Computed values

Compound; Space group; Method; Volume [Å^3/atom]
ordered SrTe0.25Se0.75; Pmmm, #47; DFT-r2SCAN; 32.6